tetragonal HfO4Si (I4_1/amd), Ge incorporated on the Hf sublattice, net magnetization 0 μB (q = 0), 1 μB (q = -1); hybrid DFT (HSE06) (remark: one charge is never the lowest (negative U); such energies were too low in their lab check); vertical emission energy if radiative (electron capture at charge 0): 1.44 eV; vertical photoionization energy (electron release from charge -1): 4.67 eV; vertical emission energy if radiative (hole capture at charge -1): 2.57 eV; vertical photoionization energy (hole release from charge 0): 5.80 eV
amorphous oxide with a metal composition of In:Ga:Zn = 2:1:3, O atom (bonded to 3 In and 1 Zn; 2.98 Å from the defect) at an O vacancy holding one H (charge -1; as H on metal; the missing O was bonded to 3 In and 1 Zn; nearest metals In at 2.0 Å, Zn at 2.4 Å, In at 2.4 Å, In at 2.5 Å and Zn at 2.9 Å); DFT (r2SCAN) (remark: not checked against measurements; a learned potential made the glass; metals trap two of the electrons, and in HSE06 such forms are almost never as stable as charge +1; includes a lasting rearrangement of the glass; without the cell's charged background, about 0.2 eV higher per unit of positive charge; with the core hole its sign may differ); initial-state O 1s binding-energy shift (relative to its element's mean in the defect-free film): 0.55 eV; initial-state O 1s binding-energy shift (relative to the same atom without the defect): 0.26 eV
hydroxylated β-Ga2O3(010) surface with 5.8 terminal and 5.8 bridging OH groups per nm², C atom (in C2H3O2; bonded to 2 O and C) of the adsorbed product of the step OH* + AcOH → OAc* + H2O, θ = 0.73 nm⁻²; PBEsol ΔSCF on r2SCAN+rVV10 geometries (remark: not checked against measurements; the product may have lower forms; less sure, as electrons probably drifted into a level that the hole pulls down); core-level C 1s binding-energy shift (relative to C bonded to 2 O and C in gaseous AcOH): -1.53 eV
bare Rh(111) surface, ordered monolayer of the thiol C11H24OS (R-SH → RS* + ½ H2, R = 11-hydroxyundecyl); optB88-vdW on rev-vdW-DF2 geometries (remark: this kind of calculation missed its lab check); packing density with the lowest energy per molecule (out of 4.02, 4.6 and 5.36): 4.02 molecules/nm²
FE Hf0.5Zr0.5O2(111) (Pca2_1) between (111)-oriented platinum plates with no voltage across them, 6 cation planes thick, ordered alloy, fcc Pt strained to fit the film, abrupt single-domain model, polarization counted from cubic fluorite, with W in place of all the outermost cations and 1 O added for each outermost cation at its top interface, polarized toward the top interface; RPBE on r2SCAN+rVV10 geometries (remark: not checked against measurements; an electrode reconstructed; the film became distorted at an interface); out-of-plane electric field in the film (negative if it opposes the polarization): -2.8 MV/cm
rearranged form of bare C54-TiSi2(001), after adsorbing 15.3 S per nm², reaction 1/2 S2(g) → S(surface), lateral cell area of 1.57 nm²; RPBE//r2SCAN+rVV10 (remark: not checked against measurements; a rebuilt layer, which a real surface needn't reach); mean reaction energy (from zero up to this coverage): -1.56 eV; mean reaction energy (from 11.5 per nm² up to this coverage): -1.27 eV
protolytic elimination of CH4 from Ti(CH3)Cl3 + HI to form TiCl3I in the gas phase; CCSD(T)//ωB97X-D3(BJ) (remark: the same calculation in ωB97M-V missed its lab check on transition metals' reaction enthalpies); reaction enthalpy at 298 K: -152.3 kJ/mol
monoclinic HfO2 (P2_1/c), F–In defect pair (F_O–In_Hf), oxygen site having 3 hafnium neighbours, mean distance 2.08 Å, excess of spin-up over spin-down worth 1 μB at charge +1 and 0 μB at charge 0; HISS; mass-weighted displacement ΔQ between the charge states (+1/0): 3.40 amu^½ Å; largest displacement of an atom between the charge states (+1/0): 0.17 Å
amorphous In-Ga-Zn oxide (In:Ga:Zn = 1:2:1), O atom (bonded to 3 Ga; 3.80 Å from the defect) at interstitial H (charge -1; as a hydroxyl; nearest metals Ga at 2.2 Å, Zn at 2.4 Å, Zn at 2.5 Å, Ga at 2.5 Å and Zn at 2.6 Å); LAK on r2SCAN geometries (remark: such values missed their lab check; a learned potential made the glass; metals trap two of the electrons, and in HSE06 such forms are almost never as stable as charge +1; includes a lasting rearrangement of the glass); quadrupole coupling C_Q of ¹⁷O: 5.79 MHz
ZnTe (F-43m) with As on 6.25% of the Te sites (1.1×10²¹ cm⁻³), periodic array of neutral dopants, at the undoped r2SCAN+rVV10 lattice, no spin-orbit coupling; HSE06 on r2SCAN geometries (remark: not checked against measurements); energy of the conduction valley at L relative to the band edge (undoped host): 0.398 eV; change on doping in the energy of the conduction valley at L relative to the band edge: 0.047 eV
amorphous oxide with a metal composition of In:Ga:Zn = 1:3:6, Zn atom (bonded to 4 O; 2.05 Å from the defect) at an O vacancy (charge +2; the missing O was bonded to 1 Ga and 3 Zn; nearest metals Zn at 2.0 Å, Zn at 2.0 Å, Ga at 2.2 Å, Zn at 2.8 Å and Ga at 3.0 Å); DFT (r2SCAN) (remark: not checked against measurements; a learned potential made the glass; includes a lasting rearrangement of the glass; without the cell's charged background, about 0.2 eV higher per unit of positive charge; with the core hole its sign may differ); initial-state Zn 1s binding-energy shift (relative to its element's mean in the defect-free film): 0.34 eV; initial-state Zn 1s binding-energy shift (relative to the same atom without the defect): 0.05 eV
diamond cubic Si, Ag–H defect pair (Ag_Si–H_i), charge 0, spin 1, about C3v symmetry, nucleus: Si with 4 Si at 2.33 to 2.36 Å, 2.33 Å from the atom with the most spin, mean of 6 alike; r2SCAN on HSE06 geometries (remark: not fully relaxed; the isotropic part lacks core polarization); isotropic ²⁹Si hyperfine coupling a: -3.21 MHz; axial ²⁹Si hyperfine coupling b (A∥ = a + 2b): -1.54 MHz
indium zinc oxide (amorphous, 1 In per 5 Zn), Zn atom (neighbours O at 1.94, 1.96, 1.96 and 2.11 Å; nearest metal Zn at 2.72 Å; 2.5 Å from the defect) at an O vacancy (charge +2; the missing O was bonded to 4 Zn; nearest metals Zn at 2.1 Å, Zn at 2.4 Å, Zn at 2.5 Å, Zn at 3.1 Å and Zn at 3.2 Å); DFT (r2SCAN) (remark: such values missed their lab check; a learned potential made the glass; includes a lasting rearrangement of the glass); quadrupole coupling C_Q of ⁶⁷Zn: 20.7 MHz; field-gradient asymmetry η: 0.54
alpha-Al2O3 (R-3c), As on Al's site, net spin 1 μB at charge -1 and 0 μB at charge -2; DD-r2SCAN (remark: such barriers missed their lab check, and real ones can be far lower); classical capture barrier from the configuration-coordinate curves (electron capture at charge -1): 0.29 eV; Marcus capture barrier (electron capture at charge -1): 0.15 eV
o-phase Hf0.5Zr0.5O2 with W(001) top and bottom electrodes and 6.0 added O per nm², O atom (bonded to 1 Zr at 2.12 Å, 2 W at 2.15 to 2.17 Å and 1 La at 2.53 Å; bonded to the added La; 1.5 Å outside the electrode's outer plane that the polarization points towards) at La on Zr's site (2.7 Å into the orthorhombic Hf0.5Zr0.5O2 from the electrode's outer plane that the polarization points towards) in a stack; PBEsol ΔSCF on r2SCAN geometries (remark: atoms' shifts narrowly missed their lab check; one small model of the interface; the stack has a lower, rebuilt form; includes a wider rearrangement of the stack); core-level O 1s binding-energy shift (relative to the same atom without the defect): 0.46 eV; initial-state part of the O 1s shift (relative to the same atom without the defect): 0.61 eV; final-state (screening) part of the O 1s shift (relative to the same atom without the defect): -0.15 eV
P21/c Hf0.5Zr0.5O2 with 6.25% of the cations replaced by Ba and 6.25% by W, zero pressure, one Hf14Zr14Ba2W2O64 SQS; hybrid DFT (HSE06); mean static permittivity (at fixed strain): 23.0; lowest principal static permittivity (at fixed strain): 18.2; middle principal static permittivity (at fixed strain): 22.7; highest principal static permittivity (at fixed strain): 28.2
gallium zinc oxide (amorphous, 1 Ga per 2 Zn), O atom (bonded to 2 Ga and 1 Zn; 2.81 Å from the defect) at interstitial H (charge +1; as a hydroxyl; nearest metals Ga at 2.4 Å, Zn at 2.4 Å, Zn at 2.5 Å, Zn at 2.9 Å and Zn at 3.0 Å); DFT (r2SCAN) (remark: not checked against measurements; a learned potential made the glass; includes a lasting rearrangement of the glass; without the cell's charged background, about 0.2 eV higher per unit of positive charge; with the core hole its sign may differ); initial-state O 1s binding-energy shift (relative to its element's mean in the defect-free film): -0.34 eV; initial-state O 1s binding-energy shift (relative to the same atom without the defect): 0.29 eV
polar orthorhombic (Pca21) ZrO2, clamped to the polar phase's (011) plane at -2% biaxial strain, in its own lowest orientation; DFT-PBEsol (remark: not checked against measurements); shortest edge of the pseudocubic cell: 5.058 Å; middle edge of the pseudocubic cell: 5.062 Å; longest edge of the pseudocubic cell: 5.152 Å
clean Ge(100) surface in the p(2×2) buckled-dimer reconstruction, etch step (*Ge)2(*GeF)GeF → the surface without it + GeF2(g) (GeF2 leaving, with its neighbour's F; once the site has reacted with 1 F2), lateral cell area of 1.28 nm²; RPBE//r2SCAN+rVV10 (remark: r2SCAN+rVV10 missed its lab check on barriers; a lower path may exist; a structure isn't fully relaxed; for the first to leave a perfect terrace; it's only for a move to another site; its electronic state is in doubt; the saddle may be that of another motion); activation barrier: 1.72 eV; reverse barrier (from the adsorbed products): 0.19 eV
CH3 on ruthenium(0001) with a chd precoverage of 1.9 per nm², 1.59 nm² cell, chd: 1,3-cyclohexadiene; r2SCAN+rVV10//rev-vdW-DF2 (remark: the same calculation in rev-vdW-DF2 missed its lab check on clean surfaces; the clean surface's cell may differ in width); change in adsorption energy from the clean surface (positive if weaker): 0.21 eV
dangling bond of C3≡Si• type near the SiO2 interface with both polar faces of 4H-SiC (model 3), 0.6 Å into the 4H-SiC from interface 1, the Si face, (0001), of 4H-SiC against SiO2, total charge 0, reaction: Si• + NH3 → Si-NH2 + H; hybrid DFT (HSE06) (remark: one path at one site in one model; the dangling bond's spin starts on another atom; the bonds that change differ from those named; the released atom ends up bonded, not free; not checked against measurements); energy of the initial state relative to the neutral dangling bond alone and NH3 in the gas: -0.82 eV; energy of the transition state relative to the neutral dangling bond alone and NH3 in the gas: -0.06 eV; energy of the final state relative to the neutral dangling bond alone and NH3 in the gas: -1.75 eV
step Al(acac)Cl_ads → Al(acac)_ads + Cl_ads on the Al/Ru-terminated RuAl(110) slab, acac: acetylacetonate; RPBE//rev-vdW-DF2 (remark: this method puts whole depositions too far uphill); reaction energy (each species adsorbed separately): -0.49 eV
hydroxylated (0001) slab of hexagonal La2O3 (OH coverage: 10.0 nm⁻²), surface O atom (bonded to H and 2 La; accepting an H bond from O; 0.2 Å above the adsorbate-free surface's top heavy atom) beside the adsorbed product of the step O-Ta(NMe2)4* + H2O → O-Ta(NMe2)3(OH)* + HNMe2 (earlier: Ta(NMe2)5 binds at O-H and loses NMe2 as HNMe2), θ = 0.83 nm⁻²; HSE06 ΔSCF on r2SCAN+rVV10 geometries (remark: its lab check passed, but had no case like this; one of several forms of this termination; the surface is metastable, as it has a lower form; the substrate's O line converged slowly; the product may have lower forms; a little less sure, as it converged slowly); core-level O 1s binding-energy shift (relative to the substrate's own line): 2.40 eV
amorphous oxide with a metal composition of In:Ga:Zn = 3:2:1, In atom (bonded to 6 O; 3.85 Å from the defect) at an O vacancy holding two H (charge 0; as two H on metals; the missing O was bonded to 3 In and 1 Ga; nearest metals In at 2.1 Å, Ga at 2.2 Å, In at 2.4 Å, In at 2.4 Å and Ga at 3.7 Å); DFT (r2SCAN) (remark: not checked against measurements; a learned potential made the glass; with the core hole its sign may differ); initial-state In 1s binding-energy shift (relative to its element's mean in the defect-free film): -0.06 eV; initial-state In 1s binding-energy shift (relative to the same atom without the defect): -0.06 eV
regular Al-O bond near the interface of Al2O3 on In0.5Ga0.5As(110), 1.8 Å into the amorphous Al2O3 from interface 1, the upper (110) face of In0.5Ga0.5As against Al2O3, total charge 0, reaction: Al-O + H2 → Al-H + H-O; RPBE (remark: one path at one site in one model; may include a change elsewhere in the stack; not checked against measurements); reaction energy (final less initial state): 0.95 eV
cyclo[C(CH3)CH(SiI)CHCHCH]* on Sc/Si-terminated ScSi (010) (cell axes c < a < b); RPBE//rev-vdW-DF2 (remark: the same calculation in rev-vdW-DF2 missed its lab check; an adsorbate has partly split; some starts fell apart, so it may be short-lived); formation energy (against CH4(g), SiH4(g), HI(g) and H2(g)): 7.08 eV
2H-MoS2 (P63/mmc) substitutionally doped with germanium to 7.7×10²⁰ cm⁻³ (2.08% of the sulfur sites), bulk layered host at its undoped r2SCAN+rVV10 lattice constants, regularly spaced neutral dopants, without spin-orbit effects; TASK on r2SCAN+rVV10 geometries (remark: not checked against measurements); shift of the conduction band edge on doping (aligned at the host's cores): -0.002 eV; spectral weight kept by the conduction band edge: 93 %; share of the conduction band edge on Ge: 0.2 %
α-cristobalite SiO2(101) surface with 4.9 single silanol groups/nm², reaction O-H* + TiCp(NMe2)3 → O-Ti(C5H5)(NMe2)2* + HNMe2 (first ligand exchange), periodic cell with a 1.63 nm² cross section; HSE06-D3(BJ)//r2SCAN+rVV10 with a ωB97M-V cluster correction (remark: not checked against measurements; includes a rearrangement after desorption); desorption energy of the gaseous product: -0.27 eV
(001)-oriented SrRuO3/P4mm-PbTiO3/SrRuO3 heterostructure with RuO2-terminated electrodes under short-circuit boundary conditions, 17 cation planes thick, ending in PbO, cubic perovskite SrRuO3 strained to fit the film, abrupt single-domain model, with La in place of all the outermost cations at its top interface, polarized away from the top interface, reached by spontaneous reversal from the opposite polarity, planes counted from the interface that the polarization points away from; r2SCAN+rVV10 (remark: not checked against measurements); out-of-plane polar cation-anion offset in cation plane 7: 0.38 Å; out-of-plane polar cation-anion offset in cation plane 8: 0.29 Å; out-of-plane polar cation-anion offset in cation plane 9: 0.38 Å; out-of-plane polar cation-anion offset in cation plane 10: 0.29 Å; out-of-plane polar cation-anion offset in cation plane 11: 0.38 Å; out-of-plane polar cation-anion offset in cation plane 12: 0.29 Å
interstitial H atom in the vicinity of the a-La2O3/a-HfO2 interface, distance to interface 1 = 0.1 Å, in a-La2O3, CN(O) = 1 at q = +1, CN(Hf) = 1 and CN(La) = 2 at q = -1; DFT (r2SCAN) (remark: one site in one model; the same calculation in HSE06 missed its lab check); transition level above valence band of amorphous La2O3 (+1/-1): 2.43 eV
α-OSn, vacancy–H defect pair (V_O–H_i), charge +1, Cs but nearly D2d symmetry, local vibrational mode: the 2nd highest of 3; DFT (r2SCAN) (remark: the H fills the vacancy; less sure, as it changed much in a smaller cell); isotope shift of the harmonic wavenumber (D in place of the defect's H): -226.8 cm-1; harmonic H/D wavenumber ratio (D in place of the defect's H): 1.361
transition state in the aqueous cleavage of the Si-Br bond of Si(SiH3)3-Br (a cluster model of silicon after a halogen's etch) by acid hydrolysis with H3O⁺, no further explicit waters, etchant at 1 mol/L, direct path with no adduct; at this point: Si-O forms, Si-Br breaks and H transfer; ωB97M-V/SMD//B3LYP-D4; Si-Br Wiberg bond order (bond to the leaving group): 0.12; intrinsic atomic orbital charge on the central Si: 0.30 e; intrinsic atomic orbital charge on the leaving Br: -0.55 e; Si-O Wiberg bond order (forming bond): 0.15